DFT results

Ba3ZrTi2O9 (Amm2), neutral Zr interstitial, 30-atom cell by DFT (LDA) => calculated widest band gap in the vicinity of the Fermi level 2.223 eV, calculated HOMO-LUMO energy gap ΔEHL 0.000 eV
BCa2FN2 (Pnma), Ni_B center, 1/8 substitution by M05-2X => calculated widest band gap in the vicinity of the Fermi level 4.257 eV, calculated HOMO-LUMO energy gap ΔEHL 4.257 eV, total magnetization of the cell 1 μB, largest single-site spin moment (m_max) 1.350 μB